Calculated properties

LaNiSi2 (001) (Cmcm, no. 63), 6.1 Å thick layer by PBEsol => work function 3.84 eV